| Formula | System | Functional | Remark | Result |
|---|---|---|---|---|
| gas-phase dissociative electron attachment e⁻ + Ge(MeCp)2 → Ge(MeCp) + MeCp⁻ | - | B2GP-PLYP-D3(BJ)//ωB97X-D3(BJ) | not checked against measurements | thermochemical threshold energy at 0 K 1.19 eV |
| In-Ga-O in the amorphous phase (In:Ga at. ratio 1:2) | O atom (bonded to 2 In and 1 Ga; 3.34 Å from the defect) at an O vacancy (charge +2; the missing O was bonded to 3 Ga; nearest metals Ga at 2.1 Å, Ga at 2.4 Å, Ga at 2.5 Å, In at 3.2 Å and Ga at 3.3 Å) | r2SCAN meta-GGA | such values missed their lab check; a learned potential made the glass | quadrupole coupling C_Q of ¹⁷O 5.13 MHz; field-gradient asymmetry η 0.44 |
| Langmuir–Hinshelwood step MoO$_2$Br$_2$* + B* → MoO$_2$Br* + BBr* on the (110) surface of Mo precovered with 23.2 B per nm² | surface cell area 1.12 nm² | harmonic transition-state theory on optB88-vdW//rev-vdW-DF2 | the same calculation in rev-vdW-DF2 missed its lab check on clean surfaces' barriers; a ligand has nearly left the adsorbed molecule; may be too fast, as any rise to the separated fragments isn't counted | log10 of the forward rate constant in s⁻¹ (200 °C, per site at unit coverages) 4.3; log10 of the forward rate constant in s⁻¹ (300 °C, per site at unit coverages) 5.7; log10 of the forward rate constant in s⁻¹ (400 °C, per site at unit coverages) 6.8 |
| the aqueous cleavage of the Sc-O bond of ScCl2(H2O)-OSc(OH)2(H2O) (a cluster model of Sc2O3) by H3PO4 | 3 further explicit waters, etchant at 1 mol/L, a path on which the metal first binds the new group | ωB97M-V/SMD//B3LYP-D4 | this method missed its lab check; includes the metal's uptake of water; the metal may hold too few waters; forms with a further bridge, which can be much lower, were left out | Gibbs energy of the reactant complex relative to the separated reactants (25 °C) -111.2 kJ/mol; Gibbs energy of the first transition state relative to the separated reactants (Sc-O forms, 25 °C) -101.4 kJ/mol; Gibbs energy of the first intermediate relative to the separated reactants (with the bond whole and a new group other than water on the metal, 25 °C) -166.2 kJ/mol; Gibbs energy of the second intermediate relative to the separated reactants (with the bond whole and a new group other than water on the metal, 25 °C) -129.7 kJ/mol; Gibbs energy of the third transition state relative to the separated reactants (Sc-O breaks, 25 °C) -119.9 kJ/mol; Gibbs energy of the product complex relative to the separated reactants (25 °C) -138.7 kJ/mol |
| HfS$_2$ (P-3m1) with 2.08% As substitution for S (6.2×10²⁰ cm⁻³) | bulk layered structure, periodically repeated neutral impurities, r2SCAN+rVV10 lattice of the pure host, spin-orbit coupling not included | LAK on r2SCAN+rVV10 geometries | not checked against measurements; the valence band edge is ill-defined | shift on doping of the lowest level into which the valence band edge splits (minority spin) -0.135 eV; spectral weight of the lowest level into which the valence band edge splits (minority spin) 54 %; shift on doping of the second-lowest level into which the valence band edge splits (minority spin) 0.062 eV; spectral weight of the second-lowest level into which the valence band edge splits (minority spin) 21 %; shift on doping of the third-lowest level into which the valence band edge splits (minority spin) 0.964 eV; spectral weight of the third-lowest level into which the valence band edge splits (minority spin) 17 % |
| (0001) surface of β-Si$_3$N$_4$ bearing 6.0 NH$_2$ and 6.0 NH per square nanometer | band of the symmetric C-H stretch of CH2 bonded to C and N (mixed with the C-H stretch of CH3 bonded to N; one mode per cell) at the reacting site after the step N-Hf(NH2)(NEtMe)2* + NH3 → N-Hf(NH2)2(NEtMe)* + HNEtMe (earlier: Hf(NEtMe)4 binds at N-H and loses NEtMe as HNEtMe, then NH3 replaces the grafted group's NEtMe with NH2, releasing HNEtMe), cell area 1.5 nm² | rev-vdW-DF2 | the product may have lower forms | mean length of the stretching bonds 1.116 Å |
| amorphous HfO$_2$ with a surface OH density of 6.7 nm⁻² | band of the O-H stretch of hydrogen-bonded OH bonded to two Hf (the higher in wavenumber of 2 such; one mode per cell) at the reacting site after the step O-HfCl3* + H2O → O-HfCl2(OH)* + HCl (earlier: HfCl4 binds at O-H and loses Cl as HCl), cell area 1.2 nm² | DFT (PBEsol) | not checked against measurements; one small patch, and a learned potential made the glass; the product may have lower forms | infrared intensity (per cell, field normal to the surface) 32 km/mol |
| O vacancy with added 2 H near the interface of SiO2 on Si(001) (model 3) | 5.6 Å from interface 1 on the amorphous SiO$_2$ side | HSE06 hybrid DFT | one site in one model; one charge is only metastable; the passivant doesn't stay bonded at the defect; includes a wider rearrangement of the stack; its depth differs with its charge; this method missed its lab check | transition level above valence band of Si (+2/0) -1.39 eV |
| solid C6H17BClN (SMILES CC[N+]([BH2-]Cl)(CC)CC) | P21 molecular crystal, primitive cell of 2 formula units | r2SCAN+rVV10//rev-vdW-DF2 | the same calculation in rev-vdW-DF2 missed its lab check on differences between like compounds; melting and decomposition are ignored | log10 of the vapor pressure in Pa (25 °C) -1.7; log10 of the vapor pressure in Pa (50 °C) -0.3; log10 of the vapor pressure in Pa (100 °C) 1.8; log10 of the vapor pressure in Pa (150 °C) 3.4; sublimation temperature at a vapor pressure of 1 Torr 382 K |
| Sb-substituted R3m InGaZnO$_4$ (Ga-site fraction 6.25%, dopant density 7.7×10²⁰ cm⁻³) | layered crystal, Ga and Zn never sharing a layer, neutral dopant supercell, cell not relaxed after doping (undoped r2SCAN lattice), 3m site, no spin-orbit | LAK on r2SCAN geometries | not checked against measurements; another form is close in energy, and other methods may prefer it; the conduction band edge is ill-defined | shift on doping of the lowest level into which the conduction band edge splits -0.592 eV; spectral weight of the lowest level into which the conduction band edge splits 61 %; shift on doping of the second-lowest level into which the conduction band edge splits 0.657 eV; spectral weight of the second-lowest level into which the conduction band edge splits 38 % |
| single-layer AgSbP$_2$S$_6$ with the CuInP$_2$S$_6$ structure | initialized with a polar distortion and relaxed | r2SCAN+rVV10 | not checked against measurements; it has no polar well | calculated band gap 1.92 eV |
| Al-site Ta at the symmetric tilt grain boundary with (112) boundary plane and [1$\bar{1}$0] tilt axis in θ-CuAl$_2$ | Al-site substitution at the site of greatest compression, GB area per solute 0.83 nm² | r2SCAN meta-GGA | not checked against measurements | segregation energy from a substitutional site in bulk CuAl2 (negative if bound) 0.46 eV |
| the aqueous reaction Si(OH)2(NH2)2 + H2O2 → NH3 + Si(OH)2(NH2)(OOH) | undissociated molecules at 1 mol/L in pure water, no explicit solvent | ωB97M-V/C-PCM//B3LYP-D4 | checked against only a few measurements | Gibbs energy of reaction at 25 °C -32.7 kJ/mol |
| Ge vacancy near the interface of pseudomorphic Si on Si0.75Ge0.25(001) | depth 2.1 Å in Si$_{0.75}$Ge$_{0.25}$ from interface 1, 4 Si nearest neighbours | r2SCAN meta-GGA | one site in one model; one charge is only metastable; the same calculation in HSE06 missed its lab check | transition level above valence band of Si0.75Ge0.25 (+2/+1) -0.24 eV |
| clean Ni(111) surface | N atom (in NH2; bonded to 2 H, and to 2 Ni of the surface) of the adsorbed product of the step NH3 → NH2* + H* (NH3 dissociates at a bond to H), at a coverage of 1.20/nm² | r2SCAN on r2SCAN+rVV10 geometries | the product may have lower forms | Bader charge of N (ground state) -1.18 e; Bader charge of N (with the core hole, counting its charge) -1.24 e; adsorbate's gain of Bader electrons with the core hole (which overstates the charge transfer) 0.59 |
| the gas-phase ion-pair formation e⁻ + Mo(CO)5(SMe2) → Mo(CO)4(SMe2)⁻ + CO⁺ + e⁻ | - | B2GP-PLYP-D3(BJ)//ωB97X-D3(BJ) | not checked against measurements | thermochemical threshold energy at 0 K 14.39 eV |